First-principles data

Zr2InC MAX phase (P63/mmc) was studied in r2SCAN, where its ρph(300 K) along the best-conducting direction (r2SCAN) equals 11.35 uOhm cm, its ρ_max/ρ_min over crystal directions in r2SCAN equals 5.58, its electrical resistivity due to phonon scattering at 77 K, calculated with Ziman's formula and the r2SCAN functional equals 2.12 uOhm cm, its phonon-limited temperature coefficient of resistivity α (r2SCAN, 300 K) equals 0.39 % per K, its electron momentum relaxation time at 300 K (Drude model) equals 21.3 fs and its r2SCAN plasma frequency equals 3.84 eV.